amorphous indium tin zinc oxide (In:Sn:Zn = 3:1:2 in atomic ratio) with interstitial hydrogen (Fermi energy at EC, chemical potential set by ½H2) was studied in HISS (remark: a learned potential made the glass; not checked against measurements), where its standard deviation across samples of the minimum formation energy over all sites, charge +1 equals 0.10 eV and its standard deviation σ over samples of the formation energy E_f(q = -1) at each sample's most stable site, with q = -1 limited to hydride geometries equals 0.12 eV.